Pt2HfS3Se3 [Cm, monoclinic], sheet, 2 monolayers / rVV10 (remark: doubtful) / electron affinity: 5.20 eV
(110) HgBaKSb surface [F-43m, cubic], 14.4 Å thick film / DFT (PBEsol) / electron affinity: 2.35 eV
(010) Al2GaAs3 surface [Pmn21, orthorhombic], 12.1 Å thick film / HSE06 hybrid DFT / electron affinity: 4.01 eV
Ca3InN3 [P63/m], (0001) surface, 5.0 Å film / HSE06 hybrid DFT / electron affinity: 2.55 eV
HgSnSe2 [R3m, rhombohedral], sheet, 2 monolayers / r2SCAN+D3(BJ) (remark: doubtful) / electron affinity: 4.22 eV
(110) TiCaF6 surface [Fm-3m, cubic], 11.6 Å thick film / DFT (PBEsol) / electron affinity: 4.87 eV
(100) La5P4As surface [Immm, orthorhombic], 8.5 Å thick film / N12 / electron affinity: 2.70 eV
AgBSe2, sheet / HISS / electron affinity: 3.64 eV
(010) ZnCdMgSe3 surface [Imm2, orthorhombic], 4.2 Å thick film / r2SCAN+D3(BJ) / electron affinity: 3.46 eV
(101) In2MgSe4 surface [I-42m, tetragonal], 20.7 Å thick film / TASK / electron affinity: 4.32 eV
YTaO4 [Pmn21], (100) surface, 5.3 Å film / r2SCAN meta-GGA / electron affinity: 2.64 eV
Fr4RbBr5 [Immm], (100) surface, 7.7 Å film / HSEsol / electron affinity: 1.63 eV
VZrHfS6 [Cm, monoclinic], sheet, layer number N = 1 / HSEsol / electron affinity: 5.78 eV
CaBi2F8, (100) film, about 8 Å thick (on the ordered crystal's own axes) / DFT-LDA / electron affinity: 4.65 eV
(001) Ge2Si3 surface [C2/c, monoclinic], H-terminated 12.4 Å slab / HSE06 hybrid DFT / electron affinity: 3.32 eV
(010) TiSnO3 surface [P21/m, monoclinic], 3.7 Å thick film / HSE06 hybrid DFT / electron affinity: 2.60 eV